First-principles data

| crystal | symmetry | functional | remark | surface energy γ [J/m²] | experiment |
|---|---|---|---|---|---|
| AcN (100) | Fm-3m | r2SCAN+rVV10 | - | 0.68 | - |
| WON (100) | P21/c | r²SCAN | - | 1.21 | - |
| gamma-Ga (100) | Cmcm | r²SCAN | - | 0.60 | Ga (Cmce): mean surface energy = 0.77 J/m² (293 K) |
| IrPtSi3 (01-12) | P-3m1 | r²SCAN | - | 1.41 | - |
| YPdGe2 (013) | Immm | r²SCAN | - | 1.13 | - |
| NbRuBi (100) | F-43m | r2SCAN+rVV10 | may be polar | 2.20 | - |
| Nb4PtSiSb2 (101) | I4/mcm | r²SCAN | perhaps lowered by a distortion | 1.20 | - |
| BaAlSi (10-13) | P63/mmc | r2SCAN+rVV10 | - | 0.93 | - |